| formula | space group | method | remark | mixing enthalpy with respect to Fd-3m TaV2 and Fd-3m TaNb2 [meV atom⁻¹] |
|---|---|---|---|---|
| rhombohedral Ta2Nb3V | #166 | DFT (LDA) | doubtful: it includes the strain energy of another functional's geometry | 21.23 |
| rhombohedral Ta2NbV3 | #166 | DFT (LDA) | doubtful: it includes the strain energy of another functional's geometry | 19.11 |